DFT results

HSE12s gives a hexagonal Hf₆GeAs₂(101̄0) slab (P6̄2m, No. 189) (film thickness 18.7 Å) a work function of 3.87 eV. DFT-r2SCAN predicts that a cubic SrPtIn(001) slab (P2₁3, No. 198) (film thickness 7.0 Å) has a work function of 3.74 eV. DFT-HSE06 predicts that an orthorhombic VW₄Si₁₀(001) slab (Fmmm, No. 69) (film thickness 11.3 Å) has a work function of 4.23 eV. DFT-PBEsol gives a tetragonal YNi₂Al₂(100) slab (I4/mmm, No. 139) (film thickness 5.9 Å) a work function of 4.11 eV.